According to r2SCAN+rVV10, Sn2GeTe3 in Immm has a calculated band gap of 0.0 eV.
At the r²SCAN level, CoPt5As in P4/mmm shows an electrons per atom (filled shells, Co 3d) of 7.5, a band centre from the Fermi level (filled shells, Co 3d) of -2.91 eV, an electrons per atom (filled shells, Pt 5d) of 9.0, a band centre from the Fermi level (filled shells, Pt 5d) of -3.39 eV, an electrons per atom (filled shells, As 4s) of 1.6 and a band centre from the Fermi level (filled shells, As 4s) of -12.67 eV.
According to r²SCAN, Ca3ZnGa in Cmcm has a nearest neighbours (Ca–Ga) of 3.12 Å and a nearest neighbours (Ca–Zn) of 3.13 Å.
At the r²SCAN level, Sc2Ir3Si in P63/mmc shows an interband ε2 (3 eV) of 19 and an interband ε2 (5 eV) of 8.1.
According to r²SCAN, La4Co2Sn5 in C2/m has an elastic constant (C44) of 49.7 GPa, an elastic constant (C55) of 45.7 GPa, an elastic constant (C66) of 33.0 GPa, an elastic constant (C15) of 2.5 GPa, an elastic constant (C25) of 1.3 GPa and an elastic constant (C35) of -0.5 GPa.
At the r2SCAN+rVV10 level, PbTe2 in Pa-3 shows an electron density of states mass of 2.0 m_e, an effective density of conduction states at 300 K of 7e+19 per cm³, a distance to the next conduction band of 0.14 eV, a hole mass of 0.21 m_e, a hole density of states mass of 0.45 m_e and an effective density of valence states at 300 K of 7.6e+18 per cm³.
According to r²SCAN, TaRhGe in P-6m2 has a field gradient Vzz (Ge) of 9.32 ×10²¹ V/m², a field gradient's asymmetry (Ge) of 0.00, a quadrupole coupling size (Ge) of 44.2 MHz and a highest NQR line (Ge) of 7.36 MHz.
According to r²SCAN, Ba3Sr8Ca3 in C2/m has a magnetisation of 0.039 T and a spin polarisation at Fermi level of 3 %.